Computed values

At the PBE level, a (100)-oriented surface of HInO₂ (space group Pmn2₁) (16.7 Å film) shows a film thickness (nucleus to nucleus) of 15.39 Å and a shortest interatomic distance of 1.020 Å.

At the PBEsol level, a (112̄0)-oriented surface of LaH₂F (space group P6/mmm) (4.1 Å film) shows a film thickness (nucleus to nucleus) of 2.381 Å and a shortest interatomic distance of 2.220 Å.